{"formula": "MFM capacitor at V = 0 (film: Pca21 Hf0.5Zr0.5O2 (001), both electrodes: W (110))", "case": "8 cation planes thick, ordered alloy, bcc W strained to fit the film, abrupt single-domain model, polarization counted from cubic fluorite, with Ti in place of all the outermost cations at its top interface, polarized away from the top interface, at the interface that the polarization points toward", "xc": "r2SCAN+rVV10", "remark": "not checked against measurements", "density of atomic contacts across the interface between film-side O and electrode-side W [per nm²]": 8.8, "d_min(O_film–W_electrode) [angstrom]": 2.02, "average length of interfacial contacts between O atoms of the film and W atoms of the electrode [angstrom]": 2.09, "density of atomic contacts across the interface between film-side Zr and electrode-side W [per nm²]": 15.1, "d_min(Zr_film–W_electrode) [angstrom]": 2.83, "average length of interfacial contacts between Zr atoms of the film and W atoms of the electrode [angstrom]": 3.26}
{"formula": "α-quartz silica", "case": "carbon–aluminum defect pair (C_{Si}–Al_{Si}), charge 0, spin 1/2, about C1 symmetry, nucleus: Al with 4 O at 1.70 to 1.84 Å, part of the defect, 3.62 Å from the atom with the most spin", "xc": "r2SCAN on HSE06 geometries", "remark": "the isotropic part lacks core polarization", "a_iso(²⁷Al) [MHz]": -0.34, "²⁷Al anisotropic hyperfine constant b (A∥ = a + 2b) [MHz]": 0.43}
{"formula": "gaseous TaCl5(CO)⁺", "case": "doublet, cation of: carbonylpentachlorotantalum", "xc": "ωB97X-D3(BJ)", "largest Cl–Ta–Cl bond angle [degrees]": 151}
{"formula": "the aqueous cleavage of the Si-N bond of SiF3-N(SiH3)2 (a cluster model of silicon nitride) by water (helped by NH3)", "case": "3 further explicit waters, etchant at 1 mol/L, associative path", "xc": "r2SCAN-D4/SMD//B3LYP-D4", "remark": "this method missed its lab check", "ΔG of the product complex vs. separated reactants (25 °C) [kJ mol⁻¹]": -69.3}